Computed values

InOI (Pmmn, No. 59), orbitals: I In O by r²SCAN+rVV10 -> share of O p at the top of a free layer's filled states 0.0 %, share of I s at the bottom of a free layer's empty states 2 %, share of I p at the bottom of a free layer's empty states 29 %, share of In s at the bottom of a free layer's empty states 52 %, share of In p at the bottom of a free layer's empty states 2 %, share of O s at the bottom of a free layer's empty states 13 %
KCsP$_2$S$_6$ (C2, No. 5) by r²SCAN+rVV10 -> density 2.61 g/cm³, energy above competing phases 10 meV/atom, cohesive energy 3.54 eV/atom